gas-phase reaction SbCl2(OMe) → SbCl2 + OMe / CCSD(T)//PBE0-D3(BJ) (remark: not checked against measurements) / BDE_298 309.1 kJ/mol